DFT-PBE run on CrSiTe3 (R-3), sheet, 1 layer finished: ionisation energy = 5.01 eV
DFT-PBE run on ferroelectric sodium nitrite, (010) surface, 13.6 Å thick finished: ionisation energy = 6.29 eV
DFT (LDA) run on WMoSe4 (Pmma), sheet, 1 layer finished: ionisation energy = 5.46 eV
PW91 run on hexagonal diamond Si (P63/mmc), (11-20) surface, 9.6 Å film, hydrogen-capped finished: ionisation energy = 4.83 eV
DFT-PBEsol run on moganite (silicon dioxide) (C2/c), (001) surface, 10.3 Å thick finished: ionisation energy = 6.73 eV [expt.: SiO2 (amorphous): ionisation energy 9.4 eV]
HSE06@PBE run on rock-salt lead(II) telluride (Fm-3m), (001) surface, 16.1 Å thick finished: ionisation energy = 4.82 eV [expt.: PbTe (Fm-3m): ionisation energy 5 eV (photoemission threshold)]
DFT-PBEsol run on LaTaN2O (Fmmm), (110) surface, 11.2 Å film finished: ionisation energy = 4.80 eV
HSEsol run on CdHgSeTe (R3m), (11-20) surface, 4.5 Å film finished: ionisation energy = 5.86 eV
HSE06@PBE run on Sn2GeSeTe2 (P3m1), (11-20) surface, 4.3 Å thick finished: ionisation energy = 4.84 eV
DFT-PBE run on ordered SnPtSe2.5S1.5, 2D sheet (remark: doubtful) finished: ionisation energy = 5.45 eV
rev-vdW-DF2 run on ZrSSe (C2/m), sheet, 1 layer finished: ionisation energy = 6.05 eV
SCAN run on anti-CdCl2-type cesium monoxide, (11-20) surface, 10.3 Å thick finished: ionisation energy = 2.19 eV
AM05 run on zinc silicon nitride (R3m), (11-20) surface, 9.2 Å thick finished: ionisation energy = 5.37 eV
HSE06@PBE run on GaBP2 (P3m1), (11-20) surface, 7.0 Å thick finished: ionisation energy = 5.57 eV
RPBE run on Ga2AlN3 (P3m1), (11-20) surface, 4.8 Å thick finished: ionisation energy = 5.25 eV
rev-vdW-DF2 run on ordered InTe0.5Se0.5 (R3m), 2D sheet, 2L finished: ionisation energy = 5.64 eV
DFT-PBE run on β-silicon nitride (P6_3/m), (0001) surface, 7.3 Å thick finished: ionisation energy = 5.76 eV
DFT-PBE run on tungsten disulphide, 2D sheet finished: ionisation energy = 5.72 eV
HSE06@PBE run on Bi5SbTe9, neutral Te vacancy (site 7 of 9) in a sheet, 30-atom cell finished: ionisation energy = 5.24 eV
DFT-r2SCAN run on zinc-blende boron phosphide (F-43m), (110) surface, 19.2 Å thick finished: ionisation energy = 5.67 eV
DFT (LDA) run on SnGe2SeTe2 (Cm), (010) surface, 4.2 Å thick finished: ionisation energy = 4.61 eV
HSE06@PBE run on 4H-tin(IV) sulfide (P6_3mc), 2D sheet, 5L (remark: doubtful) finished: ionisation energy = 7.14 eV [expt.: SnS2 (P-3m1): ionisation energy 6.44 eV (single crystal, 300 K, slight surface contamination, possible band bending, XPS)]
DFT-PBE run on Nb2AsP (Pc), (010) surface, 14.5 Å film finished: ionisation energy = 4.06 eV
DFT-PBEsol run on BCT-zinc(II) oxide, (110) surface, 9.8 Å thick finished: ionisation energy = 5.92 eV [expt.: ZnO (P63mc): ionisation energy 7.3 eV (n-type, depends on adsorbed gases)]
DFT-PBE run on NiZnAs2Te2 (Pmn2_1), (100) surface, 4.3 Å thick finished: ionisation energy = 4.94 eV
PBE+D3(BJ) run on Be2Cd2HgTe5 (R3m), (11-20) surface, 8.6 Å thick finished: ionisation energy = 5.13 eV
DFT (LDA) run on InGaAlP3 (P3m1), (11-20) surface, 7.9 Å thick finished: ionisation energy = 5.64 eV
DFT-PBE run on SnSi2Ge3 (I-4m2), (100) surface, d_slab = 4.1 Å, hydrogen termination finished: ionisation energy = 4.67 eV
PBEsol+U run on rubidium iron molybdate (P-3m1), (10-10) surface, 9.7 Å thick (remark: doubtful) finished: ionisation energy = 5.23 eV
optB88-vdW run on SrZnPF, (100) slab, around 8 angstroms thick, outermost zinc swapped out for cadmium finished: ionisation energy = 3.73 eV
DFT-PBEsol run on LiAgF4 (P2_1/c), (001) surface, 12.1 Å thick finished: ionisation energy = 8.40 eV
DFT-PBEsol run on molybdenum diselenide, 2D sheet finished: ionisation energy = 5.36 eV